Simulation summary

Crystal, Case, Functional, Remark, Result
bare TiN(100), "reaction [C6H6N]* + MoO2Br2 → Br* + [C6H6N]MoO2Br at a full inhibitor layer of aniline (bound by aniline → C6H6N* + ½ H2; 4.5 per nm²), 1.78 nm² cell, gas at 10 Pa", transition-state theory on rev-vdW-DF2//r2SCAN+rVV10, "not checked against measurements; from a constrained structure, not a true saddle; its electronic state is in doubt; the top may be a constrained point on the way into the layer; with estimated vibrations", base-10 logarithm of the unimolecular rate constant from the adsorbed state in s⁻¹ at 400 °C -5.3
aqueous cleavage of the Hf-O bond of Hf(OH)3-OTi(OH)3 (a cluster model of doped or mixed HfO2) by H2O2 (keeping its O-O bond), "with 3 extra explicit water molecules and 1 M etchant, route where the new group first attaches to the metal", LC-ωPBE-D3(BJ)/SMD//B3LYP-D4, "this method missed its lab check; the change with temperature is unreliable; the metal has fewer neighbors than in many solids, so may react far more easily than its film; the metal may hold too few waters; ωB97M-V's barriers on metals are below measured ones; forms with a further bridge, which can be much lower, were left out", "log₁₀(k_TST/s⁻¹) per bond (80 °C, [etchant] = 1 M) 2.4"
conversion of adsorbed RuCl2(CO)3 and adsorbed boron into adsorbed RuCl(CO)3 and adsorbed BCl on Ru(0001), -, rev-vdW-DF2, this method missed its lab check, activation energy E_a (reference: reactants adsorbed separately) 0.67 eV
rock salt AlN with Sc on 33.3% of the cation sites, "stress-free, one quasi-random Al32Sc16N48 cell", r2SCAN+rVV10, this method missed its lab check, total energy difference with respect to the wurtzite phase 42.2 meV per formula unit